LuIr₂ (110) on top of lanthanum zirconate (110) by r2SCAN+rVV10 → smallest cross-interface atomic separation 2.06 Å, dipole-induced potential shift at the interface 1.31 eV